r2SCAN+rVV10 predicts that C12H8N4S in C2/c, monoclinic has an average QTAIM charge of C of 0.25 e, an average QTAIM charge of H of 0.09 e, an average QTAIM charge of N of -1.01 e and an average QTAIM charge of S of 0.31 e.
r²SCAN predicts that BaPdTeO6 in P312, trigonal has an electron effective mass in the ab plane of 1.6 mₑ and a m_e* along c of 7.0 mₑ.
r2SCAN+U gives V6O11 in Cmcm, orthorhombic a ⟨V_Bader⟩(V) of 7.3 Å³ and a ⟨V_Bader⟩(O) of 12.6 Å³.
r²SCAN gives YIn2 in Imma, orthorhombic a bare Drude plasma energy of 4.00 eV, a lowest unscreened intraband plasma energy over electric-field directions of 3.62 eV, a lowest plasmon energy of 12.47 eV, a solar absorptance α_s (opaque) of 43 %, a luminous transmittance of a 10 nm thick film of 19 % and a hyperbolic bandwidth of 0.00 eV.
r²SCAN gives CrCoAs in Pnma, orthorhombic a magnitude of the Co quadrupole coupling constant of 11.7 MHz, a highest NQR transition frequency for Co of 2.48 MHz, a V_zz(As) of 4.38 ×10²¹ V/m², a quadrupole asymmetry parameter for arsenic of 0.35, a magnitude of the As quadrupole coupling constant of 32.9 MHz and a highest NQR transition frequency for As of 16.8 MHz.
r²SCAN predicts that W7Mo5 in Cmmm, orthorhombic has an average QTAIM charge of W of -0.06 e and an average QTAIM charge of Mo of 0.08 e.
HSE predicts that Rb5Li6B11O22 in C2, monoclinic has a calculated bandgap energy of 6.09 eV.
r²SCAN gives YPt2Au in I4/mmm, tetragonal a cell volume per atom of 18.1 Å³/atom.
r²SCAN gives Zr2Ti4Ga3C3 in C2/c, monoclinic a plasma frequency of 3.13 eV, a Fermi-surface rms average of v_F of 3.74 ×10⁵ m/s, a figure of merit ρ_0λ of 19.5 ×10⁻¹⁶ Ω m², a plasma frequency along the direction where it is lowest of 1.46 eV, a largest intraband plasma frequency of 3.71 eV and a figure of merit ρλ along the optimal transport axis of 14.2 ×10⁻¹⁶ Ω m².
r2SCAN+U predicts that MnGeO3 in C2/c has a single-crystal elastic constant C44 of 59.6 GPa, a single-crystal elastic constant C55 of 46.6 GPa, a single-crystal elastic constant C66 of 50.1 GPa, a single-crystal elastic constant C15 of 23.6 GPa, a single-crystal elastic constant C25 of 19.5 GPa and a single-crystal elastic constant C35 of 19.7 GPa.
r²SCAN gives FeIrCuGa in F-43m, cubic a color coordinate L* of 74, a redness (a*) of 9, a yellowness (b*) of 2 and a metric chroma C*_ab of 9.
r2SCAN+rVV10 predicts that In2HfI6 in R-3, rhombohedral has a valence-band hole effective mass within the ab plane of 0.74 mₑ and a c-axis hole mass m_h,c of 8.3 mₑ.
r²SCAN gives Hf8Zr3 in R-3m, rhombohedral a bare Drude plasma energy of 5.65 eV, a lowest unscreened intraband plasma energy over electric-field directions of 5.28 eV, a lowest plasmon energy of 9.31 eV, a plasmonic quality factor −ε_1/ε_2 at 633 nm of 0.40, a solar absorptance α_s (opaque) of 39 % and a luminous transmittance of a 10 nm thick film of 32 %.
r2SCAN+U predicts that CaMnTi8(PO4)12 in R-3 has a Mn atomic magnetic moment μ(Mn) of 4.36 μ_B.
r2SCAN+rVV10 predicts that C4H6CoN14 in P-1, triclinic has a m_h* at 4° from [101] of 9.2 mₑ.
r²SCAN gives Sr3CaTa2O9 in P21/c a ⟨V_Bader⟩(Sr) of 16.4 Å³, a ⟨V_Bader⟩(Ca) of 10.8 Å³, a ⟨V_Bader⟩(Ta) of 9.1 Å³ and a ⟨V_Bader⟩(O) of 14.2 Å³.